Calculated properties

r2SCAN+D3(BJ) gives AsS (space group Fm3̄m) a formation energy of 0.21 eV atom⁻¹. When AsS (realgar (β)) is measured, the formation enthalpy is -33.6 kJ/mol, or -0.174 eV/atom (298 K).
WC gives AlC₂SnTi₆ (space group Fm3̄m) (remark: doubtful: it includes the strain energy of another functional's geometry) a formation energy of -0.66 eV atom⁻¹.
vdW-DF2 gives VSn2PtTe8 (space group P3m1) (remark: doubtful: it includes the strain energy of another functional's geometry) a formation energy of -0.05 eV atom⁻¹.
rev-vdW-DF2 gives NbS₃Se₅Sn₃ (space group P3m1) a formation energy of -0.50 eV atom⁻¹.
LDA gives Fe₂MnNi₂Pt (space group C2/m) (remark: doubtful: it includes the strain energy of another functional's geometry) a formation energy of 0.02 eV atom⁻¹.
HSE06 predicts that SrMgLiSi2 (space group P42/mmc) (remark: doubtful: it includes the strain energy of another functional's geometry) has a formation energy of -0.35 eV atom⁻¹.
r2SCAN gives Hf₃N₄Y₂ (space group P3̄m1) a formation energy of -1.77 eV atom⁻¹.
PBEsol predicts that Au₂W (space group P6/mmm) has a formation energy of 0.49 eV atom⁻¹.
LDA predicts that BaIrO₆Pb (space group P312) (remark: doubtful: it includes the strain energy of another functional's geometry) has a formation energy of -1.53 eV atom⁻¹.
PET-OMat-S (machine-learned potential) predicts that CoNi₅Pt₂ (space group I4/mmm) has a formation energy of -0.02 eV atom⁻¹.
N12 predicts that LiPtVZn (space group F4̄3m) has a formation energy of -0.33 eV atom⁻¹.
PET-OMat-S (machine-learned potential) predicts that TiCo5As (space group P4/mmm) has a formation energy of -0.12 eV atom⁻¹.